DFT results

Ni-site Al at the commensurate NiAl(110)/3C-SiC(111) heterointerface, Si-terminated on the SiC side, interface supercell with 10:14 surface cells, twist 10.9°, SiC strain components 1.4% and -0.6%, 1 antisite atom per 1.16 nm²; r2SCAN (remark: this method missed its lab check; an idealized interface, with no sites tried inside the SiC; includes a transfer of charge that parted faces wouldn't have); per-antisite change in the ideal work of separation (Rice–Wang), SiC fracture surface, negative if embrittling: -1.05 eV; change in the ideal work of separation per unit area, antisite on the SiC fracture surface: -0.15 J m-2